Q: What does r²SCAN give for ScZrTi2Bi2 (I4mm)?
A: The states at the Fermi level per eV per atom of its element (Sc 3d) is 0.49, the states at the Fermi level per eV per atom of its element (Zr 4d) is 0.88, the states at the Fermi level per eV per atom of its element (Ti 3d) is 0.73, the states at the Fermi level per eV per atom of its element (Bi 6s) is 0.003 and the states at the Fermi level per eV per atom of its element (Bi 6p) is 0.051.

Q: What does r²SCAN give for intermetallic Sc2TiNi3 (Immm)?
A: The states at the Fermi level per eV per atom of its element (Sc 3d) is 0.55, the states at the Fermi level per eV per atom of its element (Ti 3d) is 0.59 and the states at the Fermi level per eV per atom of its element (Ni 3d) is 0.21.